Simulation summary

Formula & System & Method & Remark & Result \\
\hline
amorphous-phase InGaZnO4 & O atom (bonded to 2 Ga and 1 Zn; 3.63 Å from the defect) at interstitial H (charge -1; as a hydroxyl; nearest metals Ga at 2.5 Å, Ga at 2.7 Å, In at 2.8 Å, Ga at 3.2 Å and Zn at 3.2 Å) & HSE06 on r²SCAN geometries & such values missed their lab check; a learned potential made the glass; it may ionize in a larger cell; metals trap two of the electrons, and in HSE06 such forms are almost never as stable as charge +1; includes a lasting rearrangement of the glass & oxygen-17 quadrupolar coupling C_Q 3.91 MHz \\
amorphous In-Ga-Zn oxide (In:Ga:Zn = 5:1:3) & O atom (bonded to 3 In; 3.24 Å from the defect) at an O vacancy (charge +2; the missing O was bonded to 3 In and 1 Zn; nearest metals In at 2.3 Å, In at 2.7 Å, Zn at 2.7 Å, In at 2.8 Å and In at 3.4 Å) & HSE06 on r²SCAN geometries & such values missed their lab check; a learned potential made the glass; includes a lasting rearrangement of the glass & oxygen-17 quadrupolar coupling C_Q 4.83 MHz \\
amorphous In-Ga-Zn-O (In:Ga:Zn = 2:1:1) & O atom (bonded to 3 In and 1 Zn; 3.05 Å from the defect) at interstitial H (charge +1; as a hydroxyl; nearest metals Zn at 2.5 Å, In at 2.6 Å, In at 2.7 Å, In at 2.9 Å and In at 3.2 Å) & r2SCAN & such values missed their lab check; a learned potential made the glass & oxygen-17 quadrupolar coupling C_Q -2.28 MHz; η_Q 0.58 \\
amorphous In-Ga-Zn-O (In:Ga:Zn = 3:1:2) & O atom (bonded to 2 In and 2 Zn; 2.94 Å from the defect) at an O vacancy holding one H (charge +1; as H on metal; the missing O was bonded to 3 In and 1 Zn; nearest metals Zn at 1.8 Å, In at 2.1 Å, In at 2.5 Å, In at 2.6 Å and Zn at 3.6 Å) & LAK on r²SCAN geometries & such values missed their lab check; a learned potential made the glass & oxygen-17 quadrupolar coupling C_Q -2.58 MHz \\